When Zr₂CSi in R3̄m, rhombohedral is calculated with GGA-PBEsol, the average DOS within approximately ±0.2 eV of the Fermi level is 0.339 states/eV per atom and the mean Fermi velocity ⟨v_F⟩ is 5.771 10⁵ m/s.
We ran rSCAN on InPN₂ in P3m1, trigonal and found that its average DOS within approximately ±0.2 eV of the Fermi level is 0.208 states/eV per atom and its mean Fermi velocity ⟨v_F⟩ is 4.971 10⁵ m/s.
We ran GGA-PBE on W₂MoGeSi₅ in Cm, monoclinic (under biaxial strain of +0.75% in the (001) plane) (remark: doubtful) and found that its average DOS within approximately ±0.2 eV of the Fermi level is 0.108 states/eV per atom.
We ran LDA on NaZn₂ in P6/mmm, hexagonal (at 8 GPa) and found that its average DOS within approximately ±0.2 eV of the Fermi level is 0.269 states/eV per atom.